First-principles data

crystal  system  theory  remark  average Born effective charge of O along the a axis [e]  mean oxygen dynamical effective charge along the b axis [e]  mean cc component of the Born effective charge tensor of O [e]
Al-substituted anatase TiO2 with 2 Al on the Ti sublattice and 1 vacancy on the O sublattice per 32 f.u.  most stable configuration found, cell and ions fully relaxed, C2/m symmetry, ideal anatase axes (a ≤ b)  PBEsol on r2SCAN+rVV10 geometries  not checked against measurements  -3.15  -3.07  -2.77
perovskite PbTiO3  (110) film at -2% biaxial strain, space group Pm, pseudocubic axes a ≤ b  PBEsol on r2SCAN+rVV10 geometries  not checked against measurements  -3.36  -3.05  -3.36